Simulation summary

| formula | functional | remark | intrinsic activation energy of the surface step, from the adsorbed reactant [eV] |
|---|---|---|---|
| surface reaction cyclo[CH(O)CHCHCHCH](ads) → Cp(ads) + O(ads) on Ru(10$\bar{1}$1) | r2SCAN+rVV10//rev-vdW-DF2 | the same calculation in rev-vdW-DF2 missed its lab check | 0.62 |
| MoO$_2$(CH$_3$)I* fragmentation step giving MoO$_2$I* + CH$_3$* on an Mo(110) slab | r2SCAN+rVV10//rev-vdW-DF2 | the same calculation in rev-vdW-DF2 missed its lab check; the barrier may be too low, as DFT didn't follow the whole path | 0.32 |